DFT results

## low-density amorphous InGaZnO4 (5.24 g/cm³), In atom (with a share of the trapped electrons; neighbours O at 2.16, 2.18, 2.20 and 2.29 Å; nearest metal Ga at 2.64 Å; 2.96 Å from the defect) at interstitial H (charge -1; as a hydroxyl; nearest metals Zn at 2.7 Å, In at 2.8 Å, Ga at 2.8 Å, In at 3.0 Å and Zn at 3.1 Å)
HSE06 ΔSCF on r2SCAN geometries results
remark: not checked against measurements; a learned potential made the glass; metals trap two of the electrons, and in HSE06 such forms are almost never as stable as charge +1; includes a lasting rearrangement of the glass; without the cell's charged background, about 0.2 eV higher per unit of positive charge
core-level In 3d binding-energy shift (relative to its element's mean in the defect-free film): -0.69 eV